compound	functional	junction shift due to drive-in [nm]	sheet resistance Rsq [Ω/sq]	abruptness at the junction [nm/decade]	active dopant concentration at the surface [10¹⁹ cm⁻³]
heavily phosphorus-doped surface layer (2.6×10²⁰ cm⁻³, initially 35 nm deep) in silicon with 5×10¹⁸ cm⁻³ background boron after 0.0036 s of diffusion at 1150 °C	VASP (r2SCAN) with the Fermi model	3.84	171	0.772	21.6